{"formula": "hexagonal InGaO3", "sg": "P63/mmc, no. 194", "case": "-1.6% equibiaxial strain in (0001)", "xc": "PBE", "hole mass (harmonic mean over directions) [m_e]": 1.637, "energy relative to the unstrained cell [meV/atom]": 5.836, "mean in-plane stress, positive in tension [GPa]": -4.941}
{"formula": "K2MgHfO4", "sg": "C2/m", "case": "+2% uniaxial strain along [001]", "xc": "GLLB-SC", "remark": "doubtful", "hole mass (harmonic mean over directions) [m_e]": 2.463}
{"formula": "tetragonal HZO (HfZrO4)", "sg": "I41/a, no. 88", "xc": "PBEsol", "remark": "doubtful", "hole mass (harmonic mean over directions) [m_e]": 1.553}
{"formula": "BaCaZr2O6", "sg": "P4/mmm", "xc": "PBE", "remark": "doubtful", "hole mass (harmonic mean over directions) [m_e]": 1.310}
{"formula": "tetragonal ScBiO4", "sg": "I-4, no. 82", "xc": "PBE", "remark": "doubtful", "hole mass (harmonic mean over directions) [m_e]": 7.534}
{"formula": "hexagonal W3MoTe8", "sg": "P-6m2, no. 187", "case": "+2.4% [11-20] uniaxial strain", "xc": "PBEsol", "remark": "doubtful", "hole mass (harmonic mean over directions) [m_e]": 1.308}
{"formula": "Zn2PI", "sg": "P3m1", "xc": "LDA", "hole mass (harmonic mean over directions) [m_e]": 0.242, "shear modulus (Hill average) [GPa]": 17.22, "Young's modulus (Hill average) [GPa]": 45.56, "elastic constant C11 [GPa]": 101.9, "elastic constant C12 [GPa]": 46.03}
{"formula": "monoclinic Cu2PbO2", "sg": "C2/c, no. 15", "case": "-1.5% equibiaxial strain in (001)", "xc": "PBE", "remark": "doubtful", "hole mass (harmonic mean over directions) [m_e]": 1.414}
{"formula": "trigonal mercury telluride (HgTe)", "sg": "P3221, no. 154", "xc": "AM05", "hole mass (harmonic mean over directions) [m_e]": 0.639, "experiment": "HgTe (F-43m): hole mass = 0.5 m_e"}
{"formula": "rhombohedral Li5F3Cl2", "sg": "R-3m, no. 166", "xc": "r2SCAN", "hole mass (harmonic mean over directions) [m_e]": 0.876}
{"formula": "tetragonal Mg2Pb3Se5", "sg": "I4/mmm, no. 139", "case": "-1.6% [100] uniaxial strain", "xc": "PBE", "hole mass (harmonic mean over directions) [m_e]": 0.206, "energy relative to the unstrained cell [meV/atom]": 1.350, "uniaxial stress, positive in tension [GPa]": -0.993}
{"formula": "rhombohedral lanthanum aluminate", "xc": "mBJ", "hole mass (harmonic mean over directions) [m_e]": 1.769}
{"formula": "CsTlAs2F12", "sg": "P-1", "case": "-3.6% biaxial strain in the (001) plane", "xc": "PBE", "remark": "doubtful", "hole mass (harmonic mean over directions) [m_e]": 5.601}
{"formula": "orthorhombic scandium tantalate (ScTaO4)", "sg": "Cmc21, no. 36", "xc": "r2SCAN", "remark": "doubtful", "hole mass (harmonic mean over directions) [m_e]": 1.690}
{"formula": "orthorhombic HfGeTi2O8", "sg": "Pmm2, no. 25", "case": "-3% biaxial strain parallel to (001), zero out-of-plane strain", "xc": "SCAN", "hole mass (harmonic mean over directions) [m_e]": 2.071}
{"formula": "tetragonal PbTiO3", "sg": "P4mm", "case": "+3% uniaxial strain along [110], other dimensions held", "xc": "GLLB-SC", "hole mass (harmonic mean over directions) [m_e]": 0.763}
{"formula": "rhombohedral RbNaO8I2", "sg": "R-3m, no. 166", "xc": "mBJ", "remark": "doubtful", "hole mass (harmonic mean over directions) [m_e]": 5.657}
{"formula": "hexagonal HfSiC2", "sg": "P63mc, no. 186", "case": "-0.8% equibiaxial strain in (0001)", "xc": "PBEsol", "hole mass (harmonic mean over directions) [m_e]": 0.299, "energy relative to the unstrained cell [meV/atom]": 1.441, "mean in-plane stress, positive in tension [GPa]": -2.274}
{"formula": "SnSi7C8", "sg": "R3m", "case": "+3% biaxial strain in the (0001) plane, other dimensions held", "xc": "PBE", "hole mass (harmonic mean over directions) [m_e]": 0.628, "energy relative to the unstrained cell [meV/atom]": 30.67, "mean in-plane stress, positive in tension [GPa]": 13.78}
{"formula": "In2Ga4Se3S3", "case": "sheet, +6% uniaxial strain along a shortest lattice vector", "xc": "PBEsol", "remark": "doubtful", "hole mass (harmonic mean over directions) [m_e]": 3.111}
{"formula": "tetragonal LaYGa2O6", "sg": "P4/mmm, no. 123", "xc": "PBEsol", "remark": "doubtful", "hole mass (harmonic mean over directions) [m_e]": 0.851}
{"formula": "orthorhombic YSc2Ga2N5", "sg": "Imm2, no. 44", "xc": "r2SCAN+rVV10+SOC", "hole mass (harmonic mean over directions) [m_e]": 0.436}
{"formula": "indium monosulfide (InS)", "case": "isolated sheet, in-plane uniaxial ε = +0.75%, ⊥ shortest lattice translation", "xc": "LDA", "remark": "doubtful", "hole mass (harmonic mean over directions) [m_e]": 3.366}
{"formula": "tetragonal NaLiTe", "sg": "P4/nmm, no. 129", "xc": "PBE", "remark": "doubtful", "hole mass (harmonic mean over directions) [m_e]": 0.473}
{"formula": "orthorhombic Sc5InN6", "sg": "Cmmm, no. 65", "xc": "LDA", "remark": "doubtful: the gap is so narrow that the bands may be inverted", "hole mass (harmonic mean over directions) [m_e]": 0.326}
{"formula": "PbSnO2", "sg": "P4mm", "case": "+1% uniaxial strain along [110]", "xc": "rev-vdW-DF2", "remark": "doubtful", "hole mass (harmonic mean over directions) [m_e]": 1.838}
{"formula": "tetragonal Sn5MgO6", "sg": "P4mm, no. 99", "case": "+2.25% equibiaxial strain in (001)", "xc": "LDA", "hole mass (harmonic mean over directions) [m_e]": 1.631, "energy relative to the unstrained cell [meV/atom]": 8.857, "mean in-plane stress, positive in tension [GPa]": 3.697}
{"formula": "double perovskite strontium zinc tungstate", "sg": "P21/c, no. 14", "case": "-1.5% [010] uniaxial strain", "xc": "PBEsol", "remark": "doubtful", "hole mass (harmonic mean over directions) [m_e]": 0.810}
{"formula": "4H-SiC", "sg": "P63mc", "case": "-3.6% biaxial strain in the (0001) plane", "xc": "LDA", "hole mass (harmonic mean over directions) [m_e]": 0.782, "energy relative to the unstrained cell [meV/atom]": 55.26, "mean in-plane stress, positive in tension [GPa]": -25.77, "experiment": "unstrained SiC (4H, P63mc): hole mass = 1 m_e (300 K)"}
{"formula": "Mo2S3Se", "case": "isolated sheet", "xc": "PBE", "remark": "doubtful", "hole mass (harmonic mean over directions) [m_e]": 0.597}
{"formula": "trigonal TiSiC2", "sg": "P3m1, no. 156", "xc": "PBE", "remark": "doubtful", "hole mass (harmonic mean over directions) [m_e]": 1.303}
{"formula": "In2GaAl3As6", "sg": "Cm", "case": "-1% biaxial strain in the (010) plane", "xc": "PBE", "hole mass (harmonic mean over directions) [m_e]": 0.119, "energy relative to the unstrained cell [meV/atom]": 2.056, "mean in-plane stress, positive in tension [GPa]": -1.279}